Computed values

c-BN, Ti dopant on a B site, charge 0, spin 1/2, about D2d symmetry, nucleus: B with 4 N at 1.55 to 1.57 Å, 4.44 Å from the atom with the most spin, mean of 8 alike by r2SCAN on HSE06 geometries (remark: in a test radical the isotropic part was over 25% off the all-electron value) → isotropic ¹¹B hyperfine coupling constant 0.42 MHz, ¹¹B anisotropic hyperfine constant b (A∥ = a + 2b) 0.27 MHz
wurtzite AlN (P6_3mc), Ca–B defect pair (Ca_{Al}–B_{Al}), charge +1, spin 1, about C1 symmetry, nucleus: B with 3 N at 1.45 to 1.54 Å, part of the defect, 2.82 Å from the atom with the most spin by r2SCAN on HSE06 geometries (remark: in a test radical the isotropic part was over 25% off the all-electron value) → isotropic ¹¹B hyperfine coupling constant 0.21 MHz, ¹¹B anisotropic hyperfine constant b (A∥ = a + 2b) 0.28 MHz
hafnon (HfSiO4), H–B defect pair (H_{i}–B_{Si}), charge +1, spin 1/2, about C1 symmetry, nucleus: B with 4 O at 1.41 to 1.58 Å, part of the defect, 1.55 Å from the atom with the most spin by DD-PBE0 on HSE06 geometries → isotropic ¹¹B hyperfine coupling constant -19.4 MHz, ¹¹B anisotropic hyperfine constant b (A∥ = a + 2b) 3.47 MHz, nuclear quadrupole coupling constant of ¹¹B -1.44 MHz, spin-up minus spin-down electron count in the atom's Voronoi cell -0.014 electrons
diamond (C), Be–B defect pair (Be_{C}–B_{C}), charge 0, spin 1/2, about Cs symmetry, nucleus: B with 3 C at 1.53 to 1.54 Å and 1 Be at 2.03 Å, part of the defect, 2.82 Å from the atom with the most spin by PBEsol on HSE06 geometries (remark: probably depends on the cell's size) → isotropic ¹¹B hyperfine coupling constant -1.95 MHz, ¹¹B anisotropic hyperfine constant b (A∥ = a + 2b) 1.40 MHz, nuclear quadrupole coupling constant of ¹¹B 4.52 MHz, spin-up minus spin-down electron count in the atom's Voronoi cell 0.006 electrons
beta-Si3N4, B–Al defect pair (B_{Si}–Al_{Si}), charge -1, spin 1/2, about Cs symmetry, nucleus: B with 4 N at 1.59 to 1.63 Å, part of the defect, 1.63 Å from the atom with the most spin by PBEsol on HSE06 geometries → isotropic ¹¹B hyperfine coupling constant -13.4 MHz, ¹¹B anisotropic hyperfine constant b (A∥ = a + 2b) 1.67 MHz, nuclear quadrupole coupling constant of ¹¹B 0.18 MHz, spin-up minus spin-down electron count in the atom's Voronoi cell -0.006 electrons
wurtzite GaN (P6_3mc), Sc–B defect pair (Sc_{Ga}–B_{Ga}), charge +1, spin 1/2, about Cs symmetry, nucleus: B with 3 N at 1.49 to 1.53 Å, part of the defect, 2.82 Å from the atom with the most spin by DD-PBE0 on HSE06 geometries → isotropic ¹¹B hyperfine coupling constant -0.11 MHz, ¹¹B anisotropic hyperfine constant b (A∥ = a + 2b) 0.61 MHz, nuclear quadrupole coupling constant of ¹¹B 3.53 MHz, spin-up minus spin-down electron count in the atom's Voronoi cell -0.001 electrons
B1 MgO, vacancy–B defect pair (V_{O}–B_{Mg}), charge +2, spin 1/2, about Cs symmetry, nucleus: B with 3 O at 1.40 Å and 3 Mg at 2.44 to 2.45 Å, part of the defect, 4.87 Å from the atom with the most spin by PBEsol on HSE06 geometries → isotropic ¹¹B hyperfine coupling constant -0.67 MHz, ¹¹B anisotropic hyperfine constant b (A∥ = a + 2b) 0.73 MHz, nuclear quadrupole coupling constant of ¹¹B 3.17 MHz, spin-up minus spin-down electron count in the atom's Voronoi cell 0.022 electrons
orthorhombic Si2N2O (Cmc2_1), B–Al defect pair (B_{Si}–Al_{Si}), charge +1, spin 3/2, about C1 symmetry, nucleus: B with 1 O at 1.43 Å and 3 N at 1.54 to 1.66 Å, part of the defect, 1.59 Å from the atom with the most spin by DD-PBE0 on HSE06 geometries → isotropic ¹¹B hyperfine coupling constant -12.0 MHz, ¹¹B anisotropic hyperfine constant b (A∥ = a + 2b) 0.64 MHz, spin-up minus spin-down electron count in the atom's Voronoi cell -0.023 electrons